Within transition-state theory on rev-vdW-DF2//r2SCAN+rVV10 (no better than guessing on published processes), the initial uptake of bis(ethylbenzene)molybdenum with no inhibitor on clean Mo(110) surface versus an a-TiO$_{2}$ surface with 4.1 OH groups per nm² (precursor gas at 10 Pa) (remark: this method missed its lab check on sticking probabilities; first steps on ideal surfaces, not a film's selectivity; one patch of a glass that a learned potential made; the limits are for a further step that takes 1 s or no time; this approach missed its lab check on selectivity; uptake on Mo(110) may be too high; uptake on TiO2 may be too low) is found to have a lower limit of log10 of the uptake rate on Mo(110) over that on TiO2 (150 °C) of 0.0, a lower limit of log10 of the uptake rate on Mo(110) over that on TiO2 (250 °C) of 5.7, a lower limit of log10 of the uptake rate on Mo(110) over that on TiO2 (350 °C) of 5.8, a upper limit of log10 of the uptake rate on Mo(110) over that on TiO2 (150 °C) of 6.8, a upper limit of log10 of the uptake rate on Mo(110) over that on TiO2 (250 °C) of 9.2 and a upper limit of log10 of the uptake rate on Mo(110) over that on TiO2 (350 °C) of 10.9.